First-principles data

An O atom (bonded to 1 In, 1 Ga and 2 Zn; 3.20 Å from the defect) at interstitial H (charge +1; as a hydroxyl; nearest metals Ga at 2.4 Å, Ga at 2.6 Å, Zn at 2.6 Å, Zn at 2.9 Å and Ga at 3.0 Å) in low-density a-InGaZnO4 (ρ = 5.53 g/cm³) was studied in DFT (r2SCAN) (remark: such values missed their lab check; a learned potential made the glass), where its C_Q (e²qQ/h) of ¹⁷O equals 2.54 MHz and its asymmetry parameter η of the electric field gradient tensor equals 0.51.

An O atom (bonded to 1 Ga and 3 Zn at 1.83 to 2.15 Å) in amorphous InGaZnO_x (In/Ga/Zn molar ratio 5/1/6) (pristine, quenched model 3) was studied in r2SCAN with semicore states (remark: such values missed their lab check; a learned potential made the glass), where its C_Q (e²qQ/h) of ¹⁷O equals -2.57 MHz.

An O atom (bonded to 2 In and 1 Ga at 1.83 to 2.20 Å) in amorphous In-Ga-Zn oxide (In:Ga:Zn = 3:2:1) (defect-free, quenched sample 2) was studied in HSE06 on r2SCAN geometries (remark: such values missed their lab check; a learned potential made the glass), where its C_Q (e²qQ/h) of ¹⁷O equals 5.23 MHz.

An O atom (bonded to 3 Ga at 1.88 to 1.90 Å) (the 3rd highest in coupling of 3 such) in Ga2O3 in the amorphous state (pristine, quenched model 1) was studied in DFT (r2SCAN) (remark: such values missed their lab check; a learned potential made the glass; the sign means little, as η is near 1), where its C_Q (e²qQ/h) of ¹⁷O equals -3.28 MHz and its asymmetry parameter η of the electric field gradient tensor equals 0.90.

Within HSE06 on r2SCAN geometries, an O atom (bonded to 3 In at 2.00 to 2.11 Å) in amorphous In-Ga-Zn oxide (In:Ga:Zn = 4:1:1) (defect-free, quenched sample 2) (remark: such values missed their lab check; a learned potential made the glass) is found to have a C_Q (e²qQ/h) of ¹⁷O of 5.51 MHz.

An O atom (bonded to 3 Ga at 1.86 to 2.10 Å) in amorphous oxide of In and Ga in the atomic ratio 1:5 (pristine, quenched model 1) was studied in r2SCAN with semicore states (remark: such values missed their lab check; a learned potential made the glass; the sign means little, as η is near 1), where its C_Q (e²qQ/h) of ¹⁷O equals 3.96 MHz.

An O atom (bonded to 3 In and 1 Zn; 3.49 Å from the defect) at an O vacancy (charge +2; the missing O was bonded to 2 In and 1 Zn; nearest metals Zn at 2.2 Å, In at 2.3 Å, In at 2.7 Å, Zn at 3.2 Å and In at 3.3 Å) in amorphous InGaZnO_x (In/Ga/Zn molar ratio 5/1/3) was studied in LAK on r2SCAN geometries (remark: such values missed their lab check; a learned potential made the glass), where its C_Q (e²qQ/h) of ¹⁷O equals -1.04 MHz.

Within HSE06 on r2SCAN geometries, an O atom (bonded to 1 Ga and 3 Zn at 1.87 to 2.23 Å) in amorphous InGaZnO_x (In/Ga/Zn molar ratio 1/1/2) (pristine, quenched model 1) (remark: such values missed their lab check; a learned potential made the glass) is found to have a C_Q (e²qQ/h) of ¹⁷O of -3.26 MHz.

Within r2SCAN with semicore states, an O atom (bonded to 2 In and 2 Ga at 2.00 to 2.21 Å) in amorphous InGaZnO_x (In/Ga/Zn molar ratio 1/4/1) (pristine, quenched model 1) (remark: such values missed their lab check; a learned potential made the glass; the sign means little, as η is near 1) is found to have a C_Q (e²qQ/h) of ¹⁷O of 1.42 MHz.

An O atom (bonded to 3 In at 2.03 to 2.18 Å) in amorphous InGaZnO_x (In/Ga/Zn molar ratio 10/1/1) (pristine, quenched model 3) was studied in HSE06 on r2SCAN geometries (remark: such values missed their lab check; a learned potential made the glass), where its C_Q (e²qQ/h) of ¹⁷O equals 4.38 MHz.

An O atom (bonded to 1 In and 2 Ga; 3.00 Å from the defect) at an O vacancy holding two H (charge 0; as two H on metals; the missing O was bonded to 2 In and 1 Ga; nearest metals In at 1.8 Å, Ga at 1.8 Å, In at 2.3 Å, Ga at 3.1 Å and Ga at 3.2 Å) in amorphous InGaZnO_x (In/Ga/Zn molar ratio 1/3/2) was studied in HSE06 on r2SCAN geometries (remark: such values missed their lab check; a learned potential made the glass), where its C_Q (e²qQ/h) of ¹⁷O equals 5.79 MHz.

Within HSE06 on r2SCAN geometries, an O atom (bonded to 1 Ga and 3 Zn; 3.12 Å from the defect) at interstitial H (charge -1; as H on metal; nearest metals Zn at 1.6 Å, Zn at 1.7 Å, Zn at 2.2 Å, Zn at 2.8 Å and Zn at 3.2 Å) in amorphous oxide of Ga and Zn in the atomic ratio 1:5 (remark: such values missed their lab check; a learned potential made the glass; usually not the lowest form at this charge; includes a lasting rearrangement of the glass) is found to have a C_Q (e²qQ/h) of ¹⁷O of 1.46 MHz.